conversion of singlet distorted octahedral [VO2Cl(H2O)3] to singlet trigonal bipyramidal [VO2Cl(H2O)2] in aqueous solution, balanced by liquid water | LC-ωPBE-D3(BJ)/SMD//B3LYP-D4 with no outer waters (remark: not checked against measurements) | Gibbs energy change under standard-state conditions at 25 °C -1.1 kJ/mol
GaN, complex formed by a Sn substitutional on Ga and a Ga vacancy, net spin 1 μB at charge -1 and 0 μB at charge -2 | HSE06 | (-2/-1) double acceptor level above the valence band 1.91 eV | (-2/-1) double acceptor level below the conduction band 1.30 eV
pristine MgO(100), surface Mg atom (bonded to 5 O, and to N of the adsorbate; level with the adsorbate-free surface's top heavy atom) beside intact adsorbed aniline, coverage 0.71 per nm² | r2SCAN+rVV10 | smallest bond length d(Mg–O) 2.11 angstrom | longest Mg–O bond length 2.15 angstrom | Mg(surface)-N(adsorbate) bond distance 2.34 angstrom
reaction Rh(acac)(cod)* → Rh(cyclo[CH2CH2CHCHCH2CHCHCH])(acac)* + H* on Rh(111) precovered with 3.8 NH per nm², 1.57 nm² cell, acac: acetylacetonate, cod: 1,5-cyclooctadiene | harmonic transition-state theory on RPBE//rev-vdW-DF2 (remark: may be too fast, as any rise to the separated fragments isn't counted; the reactant is unbound in this method, so this means little) | log10 of the rate constant of the forward reaction in s⁻¹ at 200 °C 0.4 | log10 of the rate constant of the forward reaction in s⁻¹ at 300 °C 2.6 | log10 of the rate constant of the forward reaction in s⁻¹ at 400 °C 4.1
Si(001)-(2×1):H with non-rebonded SB steps, reaction GeH2(g) + H* → GeH3* (insertion in a surface bond) at a surface Si atom at a step's edge, 4.73 nm² cell | r2SCAN+rVV10 (remark: not checked against measurements) | binding energy before reaction (negative if bound) -0.97 eV | E(product) − E(separated reactants) -2.12 eV
hexagonal Co in #194, interstitial F atom at a prismatic edge dislocation with b = 1/3⟨11-20⟩, Burgers vector 1/3⟨11-20⟩, line along [0001], glide plane (1-100), one defect per 8.2 Å of line | RPBE (remark: the same calculation in r2SCAN missed its lab check in other metals; an electronic state is unsure) | segregation energy to the dislocation, sign chosen so that positive means attraction 2.25 eV
amorphous Ga-Zn oxide (Ga:Zn = 1:1), O atom (neighbours Ga at 1.83 Å (which has 3 O), Ga at 1.86 Å (4 O), Zn at 2.18 Å (4 O); 2.8 Å from the defect) at an O vacancy (charge +1; the missing O was bonded to 1 Ga and 2 Zn; nearest metals Zn at 1.7 Å, Ga at 1.9 Å, Zn at 2.1 Å, Ga at 3.1 Å and Ga at 3.4 Å) | r²SCAN (remark: a learned potential made the glass; this form is never the stable one in HSE06) | spin-up minus spin-down s-electron count in the atomic PAW sphere 0.004 electrons | atomic p spin population (PAW sphere) 0.078 electrons
aqueous cleavage of the Sn-O bond of Sn(OH)3-OIn(OH)2(H2O) (a cluster model of an oxide of In, Ga, Zn or Sn, such as IGZO or ITO) by acid hydrolysis with H3O⁺, 3 further explicit waters, etchant at 1 mol/L | ωB97M-V/SMD//B3LYP-D4 (remark: this method missed its lab check; includes the metal's uptake of water; the metal may hold too few waters; forms with a further bridge, which can be much lower, were left out) | Eel(reactant complex) − Eel(separated reactants) -196.0 kJ/mol | E_elec(PC) rel. to isolated reactants -160.7 kJ/mol